{"compound": "free-standing (110) slab of nonpolar orthorhombic (Pbcn) HfO2 with 3 cation layers", "system": "Miller indices referred to a 4.9 × 5.7 × 5.2 Å cell, clean surface", "method": "HSE06 on r²SCAN+rVV10 geometries", "remark": "not checked against measurements; the k-mesh can miss a band edge", "electron affinity (from the bulk band edge, mean of both faces) [eV]": 1.31}
{"compound": "vacuum-separated Hf0.5Zr0.5O2 (111) slab containing 3 cation planes and constructed from the non-centrosymmetric orthorhombic structure (space group Pca2_1)", "system": "polar c axis, alternating Hf/Zr planes, (1×2) surface cell, 1 O²⁻ added to the positive face and as many removed from the negative face per 91 Å²", "method": "HSE06 on r²SCAN+rVV10 geometries", "remark": "not checked against measurements; the k-mesh can miss a band edge", "electron affinity (from the bulk band edge, polarization's positive face) [eV]": 2.36, "electron affinity (from the bulk band edge, polarization's negative face) [eV]": 2.17}
{"compound": "isolated slab with 6 metal-atom layers built from bulk P21/c ZrO2 in the (010) orientation", "system": "O → 2 Cl substitution, 1 per 27 Å² on each side", "method": "one-shot HSE06 on r²SCAN+rVV10 orbitals and geometries", "remark": "not checked against measurements; the k-mesh can miss a band edge", "electron affinity (from the bulk band edge, mean of both faces) [eV]": 4.00}
{"compound": "a free-standing (0001) film of 4 cation layers cut from wurtzite (P63mc) ZnO", "system": "2×2 cell, with 2 × (OH⁻ added on the positive face and H⁺ added on the negative face) per 36 Å² cell", "method": "one-shot HSE06 on r²SCAN+rVV10 orbitals and geometries", "remark": "not checked against measurements; sensitive to the arrangement of H; the k-mesh can miss a band edge", "electron affinity (from the bulk band edge, polarization's positive face) [eV]": 2.69, "electron affinity (from the bulk band edge, polarization's negative face) [eV]": 3.43}